First-principles data

When the gas-phase ion-pair formation e⁻ + SnH2(thf) → SnH(thf)⁺ + H⁻ + e⁻ (thf: tetrahydrofuran) is calculated with r²SCAN-D4//ωB97X-D3(BJ) (remark: not checked against measurements), the thermochemical reaction threshold ΔE(0 K) is 7.85 eV. We ran LDA on wurtzite AlN co-doped with Mg (8.33% of cation sites) and Ti (8.33% of cation sites) (stress-free, one quasi-random Al40Mg4Ti4N48 cell) (remark: not checked against measurements) and found that its cell length a is 3.131 angstrom and its unit-cell parameter c is 4.941 angstrom. We ran r²SCAN+rVV10 on acetylacetone (enol) adsorbed on bare hexagonal La2O3(0001) (coverage 0.83 per nm², intact) (remark: at best metastable, as a reacted form is lower in r2SCAN+rVV10) and found that its adsorption energy, negative when adsorption is favourable is -1.47 eV. We ran PBEsol ΔSCF on r²SCAN+rVV10 geometries on a Zn atom (in C6H18HfN3OZn; bonded to O and N, and to 2 O of the surface) of the adsorbed product of the step Zn-O-H* + Hf(NMe2)4 → Zn-O-Hf(NMe2)3* + HNMe2 (earlier: ZnMe2 binds at O-H and loses Me as CH4, then H2O replaces the grafted group's Me with OH, releasing CH4) on α-cristobalite SiO2(101) with 4.9 single silanols per nm² (coverage 0.61 per nm²) (remark: not checked against measurements; the product may have lower forms) and found that its core-level Zn 2p3/2 binding-energy shift (relative to Zn bonded to 2 C in gaseous ZnMe2) is -1.32 eV.